Simulation summary

dissociative electron capture by gaseous InH3(NH3) to give InH2(NH3) + H⁻
functional: B2GP-PLYP-D3(BJ)//ωB97X-D3(BJ)
remark: not checked against measurements
0 K thermochemical limit for the reaction: 2.58 eV

the gas-phase dissociative electron attachment e⁻ + COF2 → FCO⁻ (much stretched) + F
functional: B2GP-PLYP-D3(BJ)//ωB97X-D3(BJ)
remark: not checked against measurements
0 K thermochemical limit for the reaction: 2.81 eV

gas-phase dissociative electron attachment e⁻ + Ta(NtBu)(OH)3 → Ta(OH)3⁻ + NtBu
functional: PBE0-D3(BJ)//ωB97X-D3(BJ)
remark: not checked against measurements
0 K thermochemical limit for the reaction: 5.85 eV

gas-phase dissociative ionization e⁻ + GaMe2(CH2SiMe3) → GaMe2⁺ + CH2SiMe3 + 2 e⁻
functional: ωB97M-V//ωB97X-D3(BJ)
remark: not checked against measurements
0 K thermochemical limit for the reaction: 9.19 eV

reaction Cr(OH)2(g) + e⁻ → Cr(OH)⁺(g) + OH⁻(g) + e⁻
functional: CCSD(T)//ωB97X-D3(BJ)
remark: not checked against measurements
0 K thermochemical limit for the reaction: 10.08 eV

F⁺ + Ru + 2e⁻ channel in the electron ionization of gas-phase RuF
functional: CCSD(T)//ωB97X-D3(BJ)
remark: not checked against measurements; includes a large, rough spin-orbit shift; an atom's spin-orbit lowering may be too small
0 K thermochemical limit for the reaction: 21.59 eV

I-loss channel forming SiH3⁻ in DEA to gaseous SiH3I
functional: PBE0-D3(BJ)//ωB97X-D3(BJ)
remark: not checked against measurements
0 K thermochemical limit for the reaction: 1.79 eV

the gas-phase ion-pair formation e⁻ + SiClI → SiCl⁺ + I⁻ + e⁻
functional: CCSD(T)//ωB97X-D3(BJ)
remark: not checked against measurements
0 K thermochemical limit for the reaction: 7.23 eV